hcp Gd (P63/mmc) was studied in r²SCAN, where its magnetization M equals 7.93 Bohr magnetons per atom. Measurements on it find a saturation moment per atom of 7.5 μB. Ag2Pd5Nb (I4/mmm) was studied in r²SCAN, where its magnetization M equals 0.00 Bohr magnetons per atom. Within r²SCAN, Bi7CuV8O32 (P1) (remark: the magnetic order is undecided) is found to have a magnetization M of 0.04 Bohr magnetons per atom. InBiTe2 (R-3m) was studied in r²SCAN, where its magnetization M equals 0.00 Bohr magnetons per atom.